When Tl2CuCrSe4 (C2/c, monoclinic) is calculated with HSE, the calculated band gap is 0.0 eV. When MgIr2Sn (P4/mmm, tetragonal) is calculated with r²SCAN, the Ir 5d partial density of states at the Fermi level per eV per Ir atom is 0.39, the Sn 5s partial density of states at the Fermi level per eV per Sn atom is 0.049 and the Sn 5p partial density of states at the Fermi level per eV per Sn atom is 0.16.